Formula	Space group	System	Theory	Remark	Result
Nb2Ta3Hf2C7	#107	under biaxial strain of +1% in the (001) plane	MACE-MPA-0 (machine-learned potential)	-	strain-induced change in total energy 5.408 meV per atom; mean in-plane stress (negative in compression) 7.310 GPa
double perovskite MoCaBa2O6	-	under biaxial strain of -1.5% in the (001) plane	PET-OMat-S (machine-learned potential)	-	strain-induced change in total energy 5.216 meV per atom; mean in-plane stress (negative in compression) -3.796 GPa
Ge3Si5	#156	[1-100], [11-20] shear strain component = +3.6%	GGA-PBE	-	strain-induced change in total energy 5.125 meV per atom; shearing stress 2.004 GPa
Ga4InAs5	#160	uniaxial [1-100] strain of -1.6%	PET-OMat-S (machine-learned potential)	-	strain-induced change in total energy 1.680 meV per atom; uniaxial normal stress (compression negative) -1.359 GPa
zinc-blende GaAs	F-43m	+1.5% biaxial strain in the (110) plane, other dimensions held	LDA	-	strain-induced change in total energy 5.416 meV per atom; mean in-plane stress (negative in compression) 2.530 GPa
Re2PbO6	#166	uniaxial [0001] strain of +2.4%	PET-MAD-S 1.6 (machine-learned potential)	-	strain-induced change in total energy 8.522 meV per atom; uniaxial normal stress (compression negative) 8.874 GPa
titania(B)	-	under biaxial strain of -1.5% in the (001) plane	GGA-PBEsol	-	strain-induced change in total energy 6.569 meV per atom; mean in-plane stress (negative in compression) -5.651 GPa
cubic sodium selenoantimonate	-	under biaxial strain of -2.4% in the (001) plane	GGA-PBE	-	strain-induced change in total energy 3.639 meV per atom; mean in-plane stress (negative in compression) -0.813 GPa
Hg4SSeTe2	#156	uniaxial [0001] strain of +2.4%, laterally clamped	GGA-PBE	-	strain-induced change in total energy 3.847 meV per atom; uniaxial normal stress (compression negative) 1.548 GPa
Ca3In2As4	Pnnm	-1.5% biaxial strain in the (010) plane	MACE-MPA-0 (machine-learned potential)	-	strain-induced change in total energy 3.436 meV per atom; mean in-plane stress (negative in compression) -1.420 GPa
Co8RuPd	#10	-3% equibiaxial strain in (010), other strain components zero	GGA-PBEsol	doubtful	strain-induced change in total energy 35.70 meV per atom
Co2W2CS	#31	uniaxial [010] strain of +3%, laterally clamped	SevenNet-0 (machine-learned potential)	-	strain-induced change in total energy 10.53 meV per atom; uniaxial normal stress (compression negative) 9.083 GPa
MgS	F-43m	-0.75% uniaxial strain along [111]	PBE+D3(BJ)	-	strain-induced change in total energy 0.293 meV per atom; uniaxial normal stress (compression negative) -0.557 GPa
MgPb2S2Se	#164	under biaxial strain of +1% in the (0001) plane	rev-vdW-DF2	-	strain-induced change in total energy 1.377 meV per atom; mean in-plane stress (negative in compression) 0.872 GPa
α-beryllia	-	under biaxial strain of +0.8% in the (10-10) plane	MACE-MPA-0 (machine-learned potential)	-	strain-induced change in total energy 1.137 meV per atom; mean in-plane stress (negative in compression) 3.183 GPa
Zr2Se3S	#8	under biaxial strain of +1% in the (100) plane	PET-OMat-S+D3(BJ) (machine-learned potential)	-	strain-induced change in total energy 1.882 meV per atom; mean in-plane stress (negative in compression) 1.243 GPa
silver copper sulfide	#63	under biaxial strain of +3% in the (001) plane	PET-OMat-S (machine-learned potential)	-	strain-induced change in total energy 12.92 meV per atom; mean in-plane stress (negative in compression) 3.360 GPa
Al3P2As	#44	uniaxial [001] strain of +2%, laterally clamped	PET-OMAD-S (machine-learned potential)	-	strain-induced change in total energy 2.970 meV per atom; uniaxial normal stress (compression negative) 2.230 GPa
PtCuAl2	P2/m	-3% biaxial strain in the (001) plane	EAM (force field)	doubtful: it relaxed to a cell whose proportions differ from the given one's by over 8%	strain-induced change in total energy 21.50 meV per atom; mean in-plane stress (negative in compression) -8.201 GPa
Ti2AlCuO6	#146	uniaxial [1-100] strain of -1%	MACE-MPA-0+D3(BJ) (machine-learned potential)	-	strain-induced change in total energy 0.724 meV per atom; uniaxial normal stress (compression negative) -2.335 GPa
SiGe	Pnma	+3% uniaxial strain along [010]	GFN1-xTB (tight binding)	-	strain-induced change in total energy 6.757 meV per atom; uniaxial normal stress (compression negative) 3.066 GPa
CoNi2Cu2	R3m	-1.5% biaxial strain in the (0001) plane, other dimensions held	EAM (force field)	-	strain-induced change in total energy 6.625 meV per atom; mean in-plane stress (negative in compression) -6.586 GPa
ZrTi6N7	C2/m	-1.6% biaxial strain in the (001) plane	PET-OMAD-S (machine-learned potential)	-	strain-induced change in total energy 7.532 meV per atom; mean in-plane stress (negative in compression) -7.933 GPa
tungsten telluride	-	2D sheet, uniaxially strained in-plane by +0.8%, normal to a shortest lattice vector	PW91	-	strain-induced change in total energy 0.593 meV per atom; in-plane uniaxial stress (+ tensile, − compressive) 0.659 N/m